Formula	System	Method	Remark	Result
Ru(0001)-p(2×2)-O (θ = 1/4, hcp sites)	C atom (bonded to H, 2 C and Ru; one of 9 alike) of intact adsorbed RuCp2, coverage 0.99 × 10¹⁴ cm⁻²	r2SCAN ΔSCF on r2SCAN+rVV10 geometries	not checked against measurements	initial-state part of the C 1s shift (relative to C bonded to H, 2 C and Ru in gaseous RuCp2, after adding the adsorbate-free surface's work function) 1.27 eV
p(2×1)-O/Mo(110) (0.5 ML, threefold hollow)	C atom (in C4H10AlO; bonded to 3 H and Al) of reacted AlMe2(OiPr) (split into C4H10AlO (on Mo and O) and CH3 (on Mo)), coverage 0.89 × 10¹⁴ cm⁻²	r2SCAN ΔSCF on r2SCAN+rVV10 geometries	not checked against measurements; other products may be lower	initial-state part of the C 1s shift (relative to C bonded to 3 H and Al in gaseous AlMe2(OiPr), after adding the adsorbate-free surface's work function) 1.23 eV
bare TiN(100)	C atom (bonded to H, 2 C and Hf; one of 5 alike) of intact adsorbed HfCp(NMe2)3, coverage 0.86 per nm²	r2SCAN ΔSCF on r2SCAN+rVV10 geometries	not checked against measurements	initial-state part of the C 1s shift (relative to C bonded to H, 2 C and Hf in gaseous HfCp(NMe2)3, after adding the adsorbate-free surface's work function) 0.19 eV
bare (100)-oriented silicon surface with asymmetric dimers in a primitive (2×2) pattern	C atom (bonded to 2 C and O) of intact adsorbed acetylacetone (enol), coverage 0.85 × 10¹⁴ cm⁻²	r2SCAN ΔSCF on r2SCAN+rVV10 geometries	not checked against measurements; at best metastable, as a reacted form is lower	initial-state part of the C 1s shift (relative to C bonded to O and 2 C in gaseous Hacac, 1.25, 1.43 and 1.50 Å from its heavy neighbours) 0.21 eV